- bare Mo(110) versus amorphous Si3N4 with 4.3 NH2 and 4.3 NH per nm², initial uptake of MoCl5 after the inhibitor 1,3-dimethylimidazol-2-ylidene (100 Pa; a layer with a one-molecule gap in each cell wherever it stays), partial pressure of the precursor: 10 Pa: transition-state theory on optB88-vdW//r2SCAN+rVV10 (no better than guessing on published processes) (remark: r2SCAN+rVV10 missed its lab check on sticking probabilities; first steps on ideal surfaces, not a film's selectivity; one patch of a glass that a learned potential made; the slab has a lower form; this approach missed its lab check on selectivity; uptake on Mo(110) may be too high; uptake on Si3N4 may be too high) orders of magnitude by which uptake on Mo(110) is faster than on Si3N4 at 250 °C 0.0, orders of magnitude by which uptake on Mo(110) is faster than on Si3N4 at 400 °C 0.0, orders of magnitude by which uptake on Mo(110) is faster than on Si3N4 at 550 °C 0.4